Relaxed structures from a DFT study of the reaction O-H* + WF6 → O-WF5* + HF (first ligand exchange) on chlorinated α-Al2O3(0001), with 5.1 terminal Cl and 5.1 bridging OH per nm²

They can include metastable forms, forms that only their symmetry keeps from distorting, and reference structures, such as a clean host or a free molecule. Many lattices were held, and may come from another functional. Learned potentials proposed many of the starting structures, and made any amorphous part.

A slab (56 Al, 14 Cl, 5 F, 13 H, 84 O and 1 W atoms), relaxed in r2SCAN+rVV10 with the first 49 atoms held:
173
Lattice="12.5758 0 0 -6.2879 10.891 0 0 0 30" pbc="T T F"
Cl 7.958 1.451 6
Cl 3.473 2.996 6
Cl -1.035 4.543 6
Cl 7.07 6.114 6
Cl 2.557 7.667 6
Cl -1.926 9.218 6
Cl 6.163 10.778 6.001
H 1.761 1.189 7.833
H 9.84 2.75 7.829
H 5.354 4.301 7.833
H 0.86 5.86 7.831
H -3.632 7.416 7.831
H 4.453 8.972 7.831
H -0.038 10.528 7.832
Al 7.937 1.525 8.087
Al 3.446 3.079 8.087
Al -1.046 4.635 8.087
Al 7.04 6.192 8.087
Al 2.547 7.748 8.087
Al -1.944 9.303 8.087
Al 6.141 10.86 8.087
O 1.212 1.088 8.631
O 9.296 2.645 8.631
O 4.805 4.2 8.631
O 0.312 5.756 8.629
O -4.177 7.312 8.631
O 3.905 8.868 8.629
O -0.585 10.424 8.63
O 10.987 0.624 8.8
O 3.785 1.535 8.829
O 6.496 2.179 8.801
O -0.706 3.09 8.828
O 2.005 3.735 8.8
O 7.378 4.646 8.828
O -2.487 5.291 8.801
O 2.886 6.202 8.827
O 5.598 6.847 8.8
O -1.605 7.758 8.828
O 1.106 8.403 8.801
O 6.479 9.314 8.828
O -3.385 9.958 8.801
O 1.988 10.87 8.827
Al 5.338 1.126 9.641
Al 0.847 2.682 9.64
Al 8.931 4.238 9.641
Al 4.44 5.794 9.639
Al -0.051 7.35 9.64
Al -4.543 8.906 9.64
Al 3.542 10.462 9.64
Al 2.735 0.521 9.986
Al 10.815 2.073 9.979
Al 6.328 3.631 9.982
Al 1.837 5.188 9.981
Al -2.663 6.748 9.986
Al 5.427 8.298 9.984
Al 0.937 9.856 9.982
O 4.303 0.076 10.879
O 6.743 0.547 10.899
O 9.614 0.965 10.908
O -0.186 1.641 10.888
O 2.248 2.111 10.923
O 5.122 2.522 10.909
O 7.901 3.193 10.874
O 10.332 3.66 10.898
O 0.626 4.078 10.918
O 3.399 4.741 10.886
O 5.842 5.213 10.907
O 8.702 5.635 10.919
O -1.086 6.307 10.885
O 1.35 6.765 10.909
O 4.217 7.186 10.91
O 7 7.866 10.885
O -3.138 8.333 10.921
O -0.273 8.739 10.922
O 2.516 9.41 10.867
O 4.955 9.877 10.913
O -4.762 10.3 10.925
Al 8.077 1.555 11.731
Al 3.593 3.111 11.737
Al -0.923 4.663 11.69
Al 7.165 6.23 11.747
Al 2.684 7.783 11.727
Al -1.806 9.34 11.749
Al 6.278 10.887 11.742
Al 5.426 1.035 12.234
Al 8.971 4.147 12.24
Al 4.522 5.692 12.239
Al 0.005 7.266 12.243
Al -4.489 8.803 12.25
Al 3.607 10.358 12.235
Al 0.893 2.587 12.256
O 8.358 0.081 13.008
O 11.228 0.489 13.041
O 3.868 1.638 13.005
O 6.733 2.059 13.05
O -2.286 5.177 13.049
O 2.979 6.302 13.03
O 1.347 8.263 13.049
O 1.087 0.938 13.096
O 9.186 2.52 13.075
O -0.642 3.227 13.056
O 2.168 3.586 13.144
O 4.645 4.056 13.1
O 7.439 4.745 13.056
O 0.198 5.606 13.105
O 5.823 6.72 13.052
O 8.263 7.181 13.104
O -1.544 7.867 13.067
O 3.789 8.734 13.095
O 6.59 9.435 13.114
O -3.178 9.832 13.104
O -0.718 10.286 13.081
Al 2.684 0.521 13.891
Al 1.811 5.221 13.933
Al 10.743 2.037 13.963
Al 6.246 3.62 14.035
Al 5.355 8.3 14.029
Al 0.882 9.861 13.982
Al -2.773 6.786 14.051
Al -0.967 4.671 14.231
Al 8.145 1.5 14.322
Al 7.212 6.118 14.343
Al 2.744 7.706 14.331
Al 3.622 2.981 14.357
Al -1.719 9.263 14.37
Al 6.282 10.884 14.364
O 7.004 0.41 15.113
O 9.682 1.028 15.092
O 5.184 2.595 15.15
O 1.577 6.595 15.135
O -0.158 8.817 15.131
O -0.368 1.665 15.245
O 2.588 1.79 15.153
O 10.528 3.507 15.18
O 6.008 5.094 15.166
O 8.771 5.733 15.175
O -1.275 6.27 15.236
O 4.271 7.254 15.156
O -2.962 8.279 15.209
O 5.17 9.777 15.193
O 7.796 3.08 15.315
O 3.148 4.547 15.322
O 6.824 7.741 15.272
O 2.379 9.286 15.299
O -4.775 10.505 15.412
O -1.967 10.784 15.412
O 0.256 4.253 15.517
Al 5.627 1.082 15.918
Al 4.542 5.688 15.905
Al 0.142 7.272 15.858
Al 3.733 10.431 15.926
Al -4.417 8.815 15.987
H 2.616 4.295 16.108
H -1.664 5.959 16.095
H 6.342 7.59 16.112
H 1.862 9.191 16.122
H 7.308 2.95 16.162
Al 9.086 4.292 16.156
H -2.419 10.622 16.281
Al 1.749 1.148 16.571
W -0.561 3.006 16.625
F 1.542 2.905 16.982
F -1.914 4.736 17.101
F 10.432 2.282 17.29
F 0.16 1.169 17.455
Cl 6.162 1.316 17.922
Cl 7.933 4.321 17.94
Cl 0.118 7.262 17.937
Cl 3.034 0.319 18.046
Cl 4.341 5.659 17.975
Cl 7.709 8.317 17.972
Cl 3.454 10.192 17.979
F -0.233 3.549 18.342

A slab (56 Al, 14 Cl, 5 F, 13 H, 84 O and 1 W atoms), relaxed in r2SCAN+rVV10 with the first 49 atoms held:
173
Lattice="12.5758 0 0 -6.2879 10.891 0 0 0 30" pbc="T T F"
Cl 7.958 1.451 6
Cl 3.473 2.996 6
Cl -1.035 4.543 6
Cl 7.07 6.114 6
Cl 2.557 7.667 6
Cl -1.926 9.218 6
Cl 6.163 10.778 6
H 1.761 1.189 7.833
H 9.84 2.75 7.829
H 5.354 4.301 7.833
H 0.86 5.86 7.831
H -3.632 7.416 7.831
H 4.453 8.972 7.831
H -0.038 10.528 7.832
Al 7.937 1.525 8.087
Al 3.446 3.079 8.087
Al -1.046 4.635 8.087
Al 7.04 6.192 8.087
Al 2.547 7.748 8.087
Al -1.944 9.303 8.087
Al 6.141 10.86 8.087
O 1.212 1.088 8.631
O 9.296 2.645 8.631
O 4.805 4.2 8.631
O 0.312 5.756 8.629
O -4.177 7.312 8.631
O 3.905 8.868 8.629
O -0.585 10.424 8.63
O 10.987 0.624 8.8
O 3.785 1.535 8.829
O 6.496 2.179 8.801
O -0.706 3.09 8.828
O 2.005 3.735 8.8
O 7.377 4.646 8.828
O -2.487 5.291 8.801
O 2.886 6.202 8.827
O 5.598 6.847 8.8
O -1.605 7.758 8.828
O 1.106 8.403 8.801
O 6.479 9.314 8.828
O -3.385 9.959 8.801
O 1.988 10.87 8.827
Al 5.338 1.126 9.641
Al 0.847 2.682 9.64
Al 8.931 4.238 9.641
Al 4.44 5.794 9.639
Al -0.051 7.349 9.64
Al -4.543 8.906 9.64
Al 3.542 10.462 9.64
Al 2.736 0.521 9.983
Al 10.82 2.073 9.982
Al 6.324 3.631 9.983
Al 1.841 5.188 9.988
Al -2.657 6.746 9.981
Al 5.426 8.299 9.982
Al 0.938 9.854 9.985
O 4.309 0.076 10.877
O 6.743 0.54 10.899
O 9.61 0.965 10.914
O -0.18 1.637 10.874
O 2.256 2.107 10.91
O 5.117 2.52 10.914
O 7.904 3.194 10.87
O 10.342 3.667 10.914
O 0.628 4.08 10.929
O 3.409 4.747 10.881
O 5.842 5.213 10.906
O 8.718 5.633 10.93
O -1.081 6.302 10.883
O 1.353 6.763 10.924
O 4.217 7.184 10.92
O 7.002 7.857 10.87
O -3.134 8.323 10.91
O -0.271 8.736 10.927
O 2.511 9.413 10.874
O 4.948 9.885 10.903
O -4.761 10.301 10.916
Al 12.56 0.005 11.733
Al 8.067 1.556 11.72
Al 3.587 3.115 11.74
Al -0.911 4.678 11.712
Al 7.159 6.225 11.733
Al 2.684 7.786 11.742
Al -1.808 9.34 11.738
Al 5.409 1.017 12.24
Al 0.934 2.579 12.241
Al 8.991 4.139 12.24
Al 4.501 5.695 12.247
Al -4.479 8.825 12.224
Al 3.61 10.366 12.237
Al 0.028 7.257 12.263
O 8.357 0.07 13.041
O 3.869 1.622 13.043
O 6.727 2.036 13.032
O -0.627 3.152 13.046
O 7.458 4.753 13.042
O 6.562 9.408 13.032
O 11.227 0.491 13.063
O 1.094 0.949 13.09
O 9.182 2.51 13.066
O 2.234 3.61 13.078
O 4.681 4.062 13.098
O -2.23 5.168 13.098
O 2.968 6.293 13.073
O 5.829 6.711 13.065
O 8.239 7.188 13.082
O -1.523 7.821 13.066
O 1.352 8.269 13.077
O 3.791 8.729 13.077
O -3.139 9.806 13.055
O -0.701 10.271 13.101
O 0.173 5.628 13.16
Al -2.809 6.763 13.925
Al 2.677 0.5 13.995
Al 10.725 2.054 13.999
Al 6.26 3.613 14.002
Al 5.361 8.299 13.978
Al 0.882 9.849 14.032
Al 1.77 5.202 14.058
Al 8.124 1.469 14.298
Al 3.649 3.014 14.328
Al -0.815 4.478 14.279
Al 7.231 6.124 14.344
Al 2.772 7.71 14.338
Al -1.715 9.219 14.343
Al -6.211 10.802 14.325
O 9.674 1.077 15.122
O 5.192 2.598 15.149
O 8.826 5.717 15.139
O 4.326 7.281 15.149
O 5.205 9.744 15.144
O -4.663 10.359 15.116
O 6.978 0.428 15.175
O 2.483 1.96 15.152
O 7.752 3.08 15.181
O -2.005 3.564 15.198
O 0.685 4.171 15.18
O 6.078 5.08 15.179
O 1.618 6.665 15.218
O -2.871 8.142 15.166
O -0.179 8.819 15.165
O 2.442 9.324 15.321
O -2.112 10.819 15.326
O -0.3 1.493 15.388
O 3.275 4.602 15.358
O 6.907 7.718 15.37
Al 5.532 1.059 15.906
Al 1.066 2.615 15.914
Al 9.099 4.172 15.922
Al 4.637 5.733 15.897
Al -4.302 8.837 15.896
Al 3.786 10.441 15.864
H 7.32 2.971 16.062
H 6.324 7.634 16.146
H -2.628 10.713 16.15
H 11.766 1.312 16.208
H 2.796 4.443 16.196
Al 0.41 7.508 16.161
H 2.015 9.132 16.228
O -0.836 6.414 16.714
Cl 8.296 3.634 17.833
Cl 1.38 8.424 17.849
F -1.463 4.221 17.892
F -3.141 6.259 17.887
Cl 4.148 10.8 17.896
Cl 5.35 0.995 17.98
Cl 1.325 2.746 17.977
Cl 4.571 5.786 17.98
Cl -4.256 9.154 17.957
W -1.385 6.002 18.437
F 0.333 5.752 19.05
F -1.351 7.745 19.022
F -2.038 5.447 20.076
